{"compound": "ScFeAl", "space_group": "Amm2, orthorhombic", "method": "DFT-r2SCAN", "d ln μ/d ln V of the magnetic moment μ": 1.12, "incompressibility K [GPa]": 102}
{"compound": "Ag3GeP7", "space_group": "P21/m", "method": "DFT-r2SCAN", "formation enthalpy [eV per atom]": -0.06}
{"compound": "SrPtIn4", "space_group": "Cmcm, orthorhombic", "method": "DFT-r2SCAN", "g(E_F) [per eV per atom]": 0.32}
{"compound": "BaMgIn2Sn", "space_group": "Imm2", "method": "DFT-r2SCAN", "⟨q_Bader⟩(Ba) [e]": 1.25, "⟨q_Bader⟩(Mg) [e]": 1.39, "⟨q_Bader⟩(In) [e]": -0.66, "⟨q_Bader⟩(Sn) [e]": -1.31}
{"compound": "RhSnTe4", "space_group": "C2/m, monoclinic", "method": "r2SCAN+rVV10", "interband contribution to ε_2 at 0.5 eV": 26, "interband contribution to ε_2 at 0.75 eV": 17, "interband contribution to ε_2 at 1 eV": 12, "interband contribution to ε_2 at 1.25 eV": 14, "interband contribution to ε_2 at 1.5 eV": 13, "interband contribution to ε_2 at 2 eV": 19}
{"compound": "La2Rh4AlSi3", "space_group": "P-4m2, tetragonal", "method": "DFT-r2SCAN", "average volume per atom [A^3/atom]": 17.8}
{"compound": "Pb2Mn2CrO9", "space_group": "P-1", "method": "DFT-HSE06", "max. abs. magnetic moment per Mn atom (within atomic spheres) [μB]": 2.61}
{"compound": "Y2RuGe2", "space_group": "C2/m, monoclinic", "method": "DFT-r2SCAN", "yttrium 4d occupation number per atom": 2.0, "E_F-referenced center of mass of the occupied Y 4d partial DOS [eV]": -2.31, "ruthenium 4d occupation number per atom": 7.5, "E_F-referenced center of mass of the occupied Ru 4d partial DOS [eV]": -2.29, "germanium 4s occupation number per atom": 1.3, "E_F-referenced center of mass of the occupied Ge 4s partial DOS [eV]": -9.00}